Simulation summary

A Ge atom occupying an Al lattice site next to a Sc atom occupying an Al lattice site (Ge(Al)–Sc(Al)) in aluminum nitride (AlN) (charge 0, spin 1/2, about C1 symmetry, nucleus: Al with 4 N at 1.88 to 1.89 Å, 3.17 Å from the atom with the most spin) was studied in hybrid DFT (HSE06) (remark: this charge is never the stable one), where its ²⁷Al quadrupolar coupling constant equals 1.70 MHz, its ηQ equals 0.32, its local spin population from Voronoi analysis equals 0.013 electrons, its s-projected spin magnetization within the atom's PAW sphere equals 0.003 electrons, its PAW-sphere p spin population of the atom equals 0.004 electrons and its d-orbital spin population in the atom's PAW sphere equals 0.001 electrons.
Within CCSD(T)//PBE0-D3(BJ), the gas-phase reaction Al(OAc)3 → Al(OAc)2 + OAc (remark: not checked against measurements; the program warned about an electronic state) is found to have a bond dissociation enthalpy (BDE) at 298 K of 588.9 kJ mol⁻¹.
Within PBEsol ΔSCF on HSE06 geometries, an O atom (bonded to 3 Al at 1.77 to 1.84 Å; 4.7 Å into the amorphous Al2O3 from the interface) in a stack of all-amorphous Al₂O₃-on-In₃GaZn₂O₈ stack (remark: atoms' shifts narrowly missed their lab check; one small model of the interface) is found to have an O 1s chemical shift from the average binding energy in the bulk-like region of the amorphous Al₂O₃ of 0.43 eV, an initial-state contribution to the O 1s core-level shift relative to the mean line inside the amorphous Al₂O₃ of 0.30 eV and a total minus initial-state O 1s core-level shift (both relative to the mean line inside the amorphous Al₂O₃) of 0.13 eV.
Within PBE0-D3(BJ)/SMD//B3LYP-D4 with no outer waters and a literature proton hydration energy, the reaction [Sr(C₂O₄)(H₂O)₆](aq) ⇌ [Sr(C₂O₄)(OH)(H₂O)₅]⁻(aq) + H⁺(aq) (ligand, in any protonation state: oxalate) (remark: the same calculation in ωB97M-V/SMD missed its lab check; the method's mean absolute error on like measurements is 4.1 log units) is found to have an acid ionization constant (pK_a) at 25 °C of 17.8.
A hafnium–oxygen divacancy (V(Hf)–V(O)) in monoclinic hafnium dioxide (O site type: 3 × Hf at mean 2.08 Å, spin polarization 0 μB at q = 0 and 1 μB at q = -1, metastable minimum used for q = 0) was studied in hybrid DFT (HSE06) (remark: one charge is never the lowest (negative U); the carrier changes its orbital on the way; one vibration describes it poorly; the host also self-traps holes; from an extrapolated curve; such barriers missed their lab check, and real ones can be far lower), where its Marcus barrier height for hole trapping at the defect with charge -1 equals 0.18 eV.
Within DFT (PBEsol), I randomly substituted for Al in aluminum (Al) [Fm3̄m] (defect-to-lattice-site ratio 5.8:100) (remark: the lattice partly rebuilt itself on relaxing; a cell changed shape, which a film might not allow) is found to have a density ρ of 3.01 g/cm3 and a relative volume difference from the pristine crystal with the same number of sites (uncertain by 0.5 percentage points or more) of 11.5 %.
An O atom (bonded to 1 In, 1 Ga and 1 Zn; 3.93 Å from the defect) at interstitial H (charge -1; as H on metal; nearest metals In at 1.8 Å, Zn at 1.9 Å, Zn at 2.5 Å, Zn at 3.0 Å and Zn at 3.0 Å) in amorphous In-Ga-Zn-O (In:Ga:Zn = 1:3:6) was studied in HSE06 on r2SCAN geometries (remark: such values missed their lab check; a learned potential made the glass; usually not the lowest form at this charge), where its C_Q (e²qQ/h) of ¹⁷O equals 3.89 MHz.
An N atom (in C9H24HfN3; bonded to 2 C and Hf; accepting an H bond from O; one of 3 alike) of the adsorbed product of the step O-H* + Hf(NEtMe)4 → O-Hf(NEtMe)3* + HNEtMe on hydroxylated (0001) surface of hexagonal La₂O₃ with 10.0 OH groups per nm² (adsorbed at an areal density of 0.83/nm²) was studied in HSE06 ΔSCF on r2SCAN+rVV10 geometries (remark: not checked against measurements; one of several forms of this termination; the surface is metastable, as it has a lower form; the product may have lower forms; a little less sure, as it converged slowly), where its ΔBE(N 1s) relative to N bonded to 2 C and 1 Hf in Hf(NEtMe)4(g) equals -1.52 eV.
One impact of a neutral 50 eV Ar atom on β-Si₃N₄(0001) carrying 6.0 NH₂ and 6.0 NH per nm² and 5.3 nm⁻² of added HCl (0° incidence (along the normal), aimed 0.1 Å from the top Si atom, passing an H 4.1 Å above the top at 1.22 Å and another H 3.1 Å above the top at 0.33 Å, slab temperature 0 K) was studied in r2SCAN molecular dynamics (remark: the total energy wasn't well conserved; one trajectory, not a mean), where its largest kinetic energy acquired by a recoiling Si atom of the target equals 1.42 eV, its largest kinetic energy acquired by a recoiling N atom of the target equals 18.32 eV, its largest kinetic energy acquired by a recoiling H atom of the target equals 4.28 eV and its largest kinetic energy acquired by a recoiling Cl atom of the target equals 4.29 eV.
The reaction La(tfac)2* + Cl* → La vacancy + LaCl(tfac)2(g) (tfac = trifluoroacetylacetonate) at a top La atom (originally bonded to 8 Cl) on (101̄0) facet of LaCl₃ (1.96 nm² surface cell) was studied in r2SCAN+rVV10 (remark: not checked against measurements), where its etch product desorption energy equals 4.49 eV.
A N atom occupying an O lattice site next to a Zn vacancy (N(O)–V(Zn)) in IGZO (InGaZnO₄) [P2/m] (ordered cation arrangement, at the O site with 2 Ga and 2 Zn nearest neighbours, mean distance 1.99 Å, net magnetization 1 μB in charge state +2 and 2 μB in charge state +1, metastable structure in charge state +2) was studied in r2SCAN + one-dimensional multiphonon theory with HSE06 coupling (remark: the same atoms are lower as another defect; such values missed their lab check badly, and real capture can be far faster), where its hole trapping cross-section at room temperature, direct multiphonon mechanism, trap charge +1 before capture equals 9.6e-21 cm².
Within RPBE on r2SCAN geometries, Zn dissolved in tantalum metal (Ta) [P4₂/mnm] (remark: the same calculation in r2SCAN missed its lab check) is found to have a Q_int (equilibrium, from the most stable site) of 3.56 eV.